Simulation summary

Experimentally, NiGe (Pnma) has a resistivity of 15 μΩ cm (film). orthorhombic NiGe (space group Pnma) (+3% uniaxial strain along [010]) was studied in PBEsol, where its intrinsic resistivity at 300 K equals 10.3 μΩ cm.
Within LDA, triclinic Al₂TeSBr₂ (space group P1̄) (remark: doubtful: it includes the strain energy of another functional's geometry) is found to have a formation enthalpy of -1.04 eV per atom.
CoIn (space group Pm-3m) was studied in AM05, where its magnetic moment equals 0.12 μB/atom.
orthorhombic ordered BaMgSe₀.₅S₁.₅ (space group Pmm2) (-1% uniaxial strain along [001]) was studied in DD-r2SCANH, where its calculated smallest direct gap equals 3.827 eV.
cubic AgZnSn (space group F4̄3m) was studied in rev-vdW-DF2, where its DOS within ~0.2 eV of E_F equals 0.353 states/eV per atom and its mean magnitude of the group velocity on the Fermi surface equals 11.53 10⁵ m/s.
Within PET-OMat-S (machine-learned potential), monoclinic ordered CaPdRuSi₀.₅Ge₁.₅ (space group C2) is found to have a bulk elastic modulus of 100 GPa.
rhombohedral Nb₃W₂ (space group R3̄m) was studied in LDA, where its cell volume per atom equals 16.2 Å^3/atom.
As measured, unstrained MnAl (τ, P4/mmm) has an ordered moment of 1.94 μB (for Mn). Within LDA, cubic MnAl (space group Pm3̄m) (-1.6% biaxial strain in the (110) plane) is found to have a DOS within ~0.2 eV of E_F of 1.075 states/eV per atom, a mean magnitude of the group velocity on the Fermi surface of 2.737 10⁵ m/s, a DOS spin polarization near E_F of -81.76 %, a highest spin magnetic moment among all atomic sites of 1.732 Bohr magnetons and a half-trace of the in-plane stress tensor (compression negative) of -5.950 GPa.
LaBr2Cl (space group Cmcm) was studied in r²SCAN, where its electron effective mass equals 2.94 mₑ.
trigonal CaMg₂Sb₂ (space group P3̄m1) (+3% biaxial strain in the (0001) plane) was studied in PBEsol, where its calculated smallest direct gap equals 0.784 eV.
Co2Ni3Ag (space group P4/mmm) (-1.5% biaxial strain in the (001) plane) was studied in PBEsol (remark: without LO-TO splitting), where its highest phonon wavenumber at q = 0 (without LO–TO splitting) equals 284 cm⁻¹.
monoclinic InAlSe₃ (space group Cc) was studied in r²SCAN, where its formation enthalpy equals -0.85 eV per atom.